Computed values

We ran DFT-r2SCAN on an O atom (bonded to 3 In and 1 Zn; 2.66 Å from the defect) at an O vacancy holding one H (charge +1; as H on metal; the missing O was bonded to 2 Ga and 1 Zn; nearest metals Ga at 1.8 Å, Ga at 2.0 Å, Zn at 2.7 Å, Zn at 2.9 Å and Zn at 3.2 Å) in non-crystalline InGaZnO4 formed by cooling at 3 kelvin per picosecond (remark: not checked against measurements; a learned potential made the glass; without the cell's charged background, about 0.2 eV higher per unit of positive charge; with the core hole its sign may differ) and found that its O 1s binding energy shift in the initial-state approximation, relative to the O mean in the pristine film is -0.12 eV and its O 1s BE shift (initial state only, same atom, defective minus pristine) is -0.25 eV.

We ran DD-PBE0 on r2SCAN geometries on interstitial Mo in a-SiN:H with 20 at.% H (Fermi energy at midgap) (remark: not checked against measurements; the glass is a bond-switching model; no lower charge was tried) and found that its lowest-energy charge state is 1 e.

We ran HSE06 on r2SCAN+rVV10 geometries on HfO2:Pb (Pca2₁, 6.25% cation-site substitution, 3.12% of O sites vacant for charge balance) (zero external stress, single Hf30Pb2O62 SQS cell, concerted ferroelectric switching by O migration across the cation layers via Pbcm) (remark: not checked against measurements) and found that its ferroelectric switching energy barrier is 170.2 meV per formula unit.

We ran r2SCAN-D4/SMD//B3LYP-D4 with no outer waters on the aqueous conversion of [Ti(C10H12N2O8)(H2O)] (distorted pentagonal bipyramidal, singlet, ligand bound by 2 amine N and 4 carboxyl O) to [Ti(C10H12N2O8)(H2O)2] (dodecahedral, singlet, ligand bound by 2 amine N and 4 carboxyl O) (balanced by liquid water; ligand, in any protonation state: ethylenediaminetetraacetate) (remark: not checked against measurements) and found that its change in standard Gibbs free energy at 25 °C is 19.4 kJ/mol.

We ran optB88-vdW//rev-vdW-DF2 on the reaction cyclo[CCHCH2CHCHCHCH2CH]* + O* → cyclo[CCCH2CHCHCHCH2CH]* + OH* on Rh(111) (remark: not checked against measurements) and found that its reaction energy relative to isolated adsorbed species, without coadsorbate interactions is 0.19 eV.

We ran r2SCAN+rVV10 on a free-standing (001) film of 6 cation layers cut from monoclinic (P21/c) ZrO2 (with 1 × (O replaced by NH) on each face per 27 Å² cell) (remark: not checked against measurements) and found that its ECN of cation layer 1 from each surface, averaged over the two sides is 4.9, its ECN of cation layer 2 from each surface, averaged over the two sides is 6.3 and its ECN of cation layer 3 from each surface, averaged over the two sides is 6.5.

We ran HSE06-D3(BJ)//r2SCAN+rVV10 on the reaction SiMe2(NMe2)2 → SiC6H18N2(H)* (in which the surface's O-H bond parts, with what it took from the surface in brackets; SiMe2(NMe2)2 = bis(dimethylamino)dimethylsilane) on amorphous Ta2O5 with 4.7 OH per nm² (1.27 nm² cell) (remark: not checked against measurements; one patch of a glass that a learned potential made; the slab has a lower form) and found that its energy of the adsorbed products relative to the separated reactants is -1.70 eV.

When the BH3/Ir(111) adsorption system is calculated with detailed balance with unit sticking on r2SCAN+rVV10//rev-vdW-DF2 (remark: the same calculation in rev-vdW-DF2 missed its lab check on binding energies), the lg(k_des/s⁻¹) at T = 200 °C is -17.8, the lg(k_des/s⁻¹) at T = 300 °C is -11.8 and the lg(k_des/s⁻¹) at T = 400 °C is -7.6.